Computed values

r2SCAN predicts that SnTcO4 in I4_1md, tetragonal has an E_f of -1.75 eV/atom.

r2SCAN+U predicts that potassium monoferrite in P6_322, hexagonal has a ρ_calc of 2.77 g/cm3.

PBE gives Ba3PbS in Pnma, orthorhombic a total magnetic moment per atom of 0.00 μB per atom.

r2SCAN predicts that Cs2CdIBr3 in P4/nmm, tetragonal has a total magnetic moment per atom of 0.00 μB per atom.

r2SCAN+rVV10 gives Tl2PbTe2 in Cm, monoclinic a ρ_calc of 8.62 g/cm3 and a cohesive energy (E_coh) of 2.94 eV/atom.

r2SCAN predicts that TiNbV in Fmm2 has a ρ_calc of 6.42 g/cm3, an energy above the convex hull of competing phases of 92 meV/atom, a cohesive energy (E_coh) of 5.20 eV/atom and a N(EF) of 1.26 per eV per atom.

r2SCAN+rVV10 gives Cu3TeSe3Cl in R3m, rhombohedral a ρ_calc of 5.48 g/cm3 and a cohesive energy (E_coh) of 3.29 eV/atom.

PBE linear response, Monte Carlo gives Fe2IrSi in F-43m (transition: Curie) a Curie temperature from linear response of 1055 K.